According to r2SCAN+rVV10, a free-standing (111) film of 5 cation layers cut from polar orthorhombic (Pca21) ZrO2 (polar axis c, with 2 × (O replaced by 2 F) on each face per 46 Å² cell) (remark: not checked against measurements; it may have no barrier to the lower form; only metastable) has an effective co-ordination number of cation layer 1, counting inwards from the face with positive bound polarisation charge of 5.7, an effective co-ordination number of cation layer 2, counting inwards from the face with positive bound polarisation charge of 6.2, an effective co-ordination number of cation layer 3, counting inwards from the face with positive bound polarisation charge of 6.4, an effective co-ordination number of cation layer 4, counting inwards from the face with positive bound polarisation charge of 6.4 and an effective co-ordination number of cation layer 5, counting inwards from the face with positive bound polarisation charge of 5.9.
At the r2SCAN+rVV10 level, a Pbcn Hf0.5Zr0.5O2 (100) slab in vacuum (4 cation layers) (indices based on a 4.9 × 5.7 × 5.2 Å unit cell, layered Hf/Zr ordering, bare surfaces) (remark: not checked against measurements) shows an eff. coordination no., cation layer 1 from the surface, avg. of both faces of 4.7 and an eff. coordination no., cation layer 2 from the surface, avg. of both faces of 5.9.